First-principles data

r2SCAN meta-GGA predicts that Cu (space group Fm-3m) (in uniaxial strain normal to (100), lateral lattice held) (remark: not checked against measurements; in r2SCAN an instability sets in before the peak) has an ideal strength in uniaxial strain (first peak of the true stress) of 26.9 GPa, an engineering tensile strain at the peak stress of 33 % and a ratio of the ideal strength to the longitudinal modulus of 0.133. HSE06 on r2SCAN geometries gives InP (space group F-43m) (in uniaxial strain normal to (100), lateral lattice held) (remark: not checked against measurements) an ideal strength in uniaxial strain (estimated at r2SCAN's peak strain) of 20.7 GPa. DFT (PBEsol) predicts that SiC (space group P63mc) (4H polytype, in uniaxial strain normal to (11-20), lateral lattice held) (remark: not checked against measurements) has an ideal strength in uniaxial strain (first peak of the true stress) of 57.0 GPa and an engineering tensile strain at the peak stress of 27 %. DFT (PBEsol) gives NiAl (space group Pm-3m) (in uniaxial strain normal to (100), lateral lattice held) (remark: not checked against measurements; in r2SCAN an instability sets in before the peak) an ideal strength in uniaxial strain (first peak of the true stress) of 34.4 GPa and an engineering tensile strain at the peak stress of 57 %. r2SCAN meta-GGA gives LiNbO3 (space group R3c) (LiNbO3-type structure, in uniaxial strain normal to (0001), lateral lattice held) (remark: not checked against measurements; in r2SCAN an instability sets in before the peak) an ideal strength in uniaxial strain (first peak of the true stress) of 24.5 GPa, an engineering tensile strain at the peak stress of 16.5 % and a ratio of the ideal strength to the longitudinal modulus of 0.101. DFT (PBEsol) gives GaAs (space group F-43m) (in uniaxial strain normal to (111), lateral lattice held) (remark: not checked against measurements; in r2SCAN an instability sets in before the peak) an ideal strength in uniaxial strain (first peak of the true stress) of 12.5 GPa and an engineering tensile strain at the peak stress of 15 %. r2SCAN meta-GGA predicts that MoSi2 (space group I4/mmm) (C11b structure, in uniaxial strain normal to (110), lateral lattice held) (remark: not checked against measurements; in r2SCAN an instability sets in before the peak) has an ideal strength in uniaxial strain (first peak of the true stress) of 40.3 GPa, an engineering tensile strain at the peak stress of 21 % and a ratio of the ideal strength to the longitudinal modulus of 0.086. DFT (PBEsol) predicts that Si3N4 (space group P63/m) (β-Si3N4-type structure, in uniaxial strain normal to (0001), lateral lattice held) (remark: not checked against measurements) has an ideal strength in uniaxial strain (first peak of the true stress) of 58.8 GPa and an engineering tensile strain at the peak stress of 27 %.